FeCoPtNi (space group Pm, #6) (-2.25% uniaxial strain along [100]) was studied in EAM (force field), where its V/N equals 11.7 A^3/atom.
Bi₂SeTe₂ (space group R3̄m, #166) was studied in PBE+D3(BJ), where its unit-cell parameter a equals 4.299 Å, its lattice constant c equals 29.72 Å, its density equals 7.879 g/cc and its mean distance to the closest neighbouring atom equals 3.058 Å. As measured, it has a = 4.28, c = 29.86 Å (tetradymite type, hexagonal axes) and a density of 8.08 g/cm³ (kawazulite, calculated from X-ray cell).
NbSiC2 (space group P3m1) was studied in r²SCAN, where its V/N equals 12.3 A^3/atom.
Within GGA-PBE, ZrV₃Si₈ (space group Cm, #8) is found to have an electronic DOS in a window of about ±0.4 eV centered on the Fermi energy of 0.531 states/eV per atom.
Within GW (G₀W₀@PBE), RbNbO₃ (space group P4mm, #99) is found to have a calculated E_g of 3.20 eV.
Within MACE-MPA-0 (machine-learned potential), Co₂NiCu₂ (space group Imm2, #44) (-0.5% biaxial strain in the (010) plane) is found to have a V/N of 11.3 A^3/atom.
Within PET-OMAD-S (machine-learned potential), CdTe (+1.5% biaxial strain in the (001) plane, other dimensions held) is found to have a total energy per atom referenced to zero strain of 4.087 meV atom⁻¹ and a mean biaxial stress (tension positive) of 1.238 GPa.
Sc2CuGeN4 (space group P-6m2) (on the lattice of Sc2CuSiN4) was studied in GGA-PBEsol, where its calculated E_g equals 0.00 eV.